{"formula": "bond-cleaving attack of water, assisted by H3PO4, on the Si–O bond of the SiON cluster model Si(NH2)(OH)2-OSiH3 in the aqueous phase", "case": "3 further explicit waters, etchant at 1 mol/L, associative path", "xc": "ωB97M-V/C-PCM//B3LYP-D4", "remark": "this method missed its lab check", "G_rel of the product complex (25 °C, reference: infinitely separated reactants) [kJ/mol]": 31.3}